| crystal | space group | theory | result |
|---|---|---|---|
| Y4As2PSe | P2/m | r2SCAN | modulus of rigidity 58.9 GPa; Young's modulus E 144 GPa; Poisson's ratio σ 0.22; ρ 5.32 g/cm3; modulus of hydrostatic compression 85.0 GPa; universal elastic anisotropy index 0.52 |
| Ni2PtAl | I-4m2 | r2SCAN | unscreened free-carrier plasma energy ħω_p 5.26 eV; minimum principal-axis bare plasma energy ħω_p,min 4.63 eV; ħω of the lowest plasmon 18.68 eV; plasmonic FOM (−Re ε/Im ε) at 633 nm 0.34; absorptance averaged over the solar spectrum in the opaque limit 36 %; daylight transmittance of a 10 nm film 20 % |
| Pb3GeBr6Cl2 | C2/m | r2SCAN+rVV10 | absolute value of eQV_zz/h at the chlorine nucleus 14.3 MHz; highest-frequency Cl NQR line 7.80 MHz |
| Ti6Ni16Ge7 | Fm-3m | r2SCAN | average Bader volume of Ti 11.1 Å^3; average Bader volume of Ni 12.5 Å^3; average Bader volume of Ge 13.3 Å^3 |
| EuCmV2O8 | I-4m2 | r2SCAN | m_e* (DOS) 17 mₑ; 300 K effective density of conduction-band states N_C 1.7e+21 cm^-3; CB1–CB2 separation within the CBM spin channel 2.44 eV; hole effective mass m_h* 13 mₑ; hole density-of-states effective mass 14 mₑ; VB effective density of states at 300 K 1.3e+21 cm^-3 |
| AgHg2InSe4 | Cm | r2SCAN+rVV10 | Pugh's ratio B/G 3.71; v_l 2.97 km s⁻¹; shear wave velocity 1.32 km s⁻¹; mean acoustic wave velocity 1.49 km s⁻¹; T_Debye 146 K; glass limit of κ_lat 0.34 W/m-K |
| Sc6ReO12 | R-3 | r2SCAN shifted to the HSE06 gap | calculated offset of the absorption onset above the band gap 0.04 eV; direct absorption edge (α = 10 μm⁻¹) 4.06 eV; α_dir(589 nm) 0.016 per μm; limiting efficiency of a 0.5-micrometre-thick solar cell based on the direct absorption spectrum 7.1 % |
| Sc12Mn5C15 | P-62m | r2SCAN | magnetization M 0.08 μB per atom |
| Ta3C2 | P-3m1 | r2SCAN | real part of the relative permittivity at 633 nm 3.0; imaginary relative permittivity (2nk) at 633 nm 21 |
| Ba2MgPt4Ge3 | P-4m2 | r2SCAN | reflectance at 450 nm 41 %; reflectance at 550 nm 52 %; reflectance at 633 nm 49 %; reflectance at 650 nm 51 % |
| Bi2(SO4)3 (bismuth sulfate) | R-3c | r2SCAN | hole effective mass in the ab plane 1.4 mₑ; hole effective mass along [001] 2.1 mₑ |
| La2RhAg2 | C2/m | r2SCAN | volume-normalized absorption cross section of a small nanosphere in water (400–700 nm) 17 μm²/μm³; volume-normalized absorption cross section of a small nanosphere in water (700–1350 nm) 6.4 μm²/μm³ |